Computed values

We ran r2SCAN+U+rVV10 on TlAgMnBr5 (thallium silver manganese bromide) (C2/c, no. 15) and found that its principal component of the electric field gradient at the thallium site is 9.58 ×10²¹ V/m², its EFG asymmetry parameter η at the Tl site is 0.26, its principal component of the electric field gradient at the silver site is 3.33 ×10²¹ V/m², its EFG asymmetry parameter η at the Ag site is 0.68, its principal component of the electric field gradient at the manganese site is 0.76 ×10²¹ V/m² and its EFG asymmetry parameter η at the Mn site is 0.59.